With r2SCAN, we obtain for RhAgIr6 in P4/mmm a mass density of 19.60 g cm⁻³, a nearest-neighbor distance averaged over all atoms of 2.700 angstrom, a unit-cell parameter a of 3.869 angstrom, a c-axis lattice parameter of 7.722 angstrom and an average nearest-neighbor distance at the 12-coordinate Rh site of 2.704 angstrom.
With PBEsol, we obtain for Cs2KGaF6 in Fm-3m a mean atomic volume of 18 A^3/atom.
With BEEF-vdW, we obtain for NbSn<sub>2</sub>S<sub>4</sub>Se<sub>2</sub> in P3m1, #156 an enthalpy of formation of -0.4 eV atom⁻¹.
Calculations on CrZn<sub>6</sub>Ga<sub>6</sub> in C2/m, #12 with PBEsol+SOC yield a magnetic moment of 0.2 μB per atom.
With SevenNet-l3i5 (machine-learned potential), we obtain for Rb<sub>2</sub>MoBr<sub>5</sub>I in I4mm, #107 an enthalpy of formation of -1.2 eV atom⁻¹.
With TASK, we obtain for In<sub>2</sub>CuMnS<sub>4</sub> in Amm2, #38 an electronic DOS in a window of about ±0.2 eV centered on the Fermi energy of 0.312 states/eV per atom, a spin polarization near E<sub>F</sub> of -74.49 % and a largest local magnetic moment (spin contribution) of 4.249 Bohr magnetons.
With PBEsol, we obtain for B20 cobalt monogermanide in P2<sub>1</sub>3, #198 (-2.4% (001) biaxial strain) a mean atomic volume of 12 A^3/atom.
With LDA, we obtain for ZrHfO4 in R-3m a theoretical band gap E<sub>g</sub> of 3.3 eV.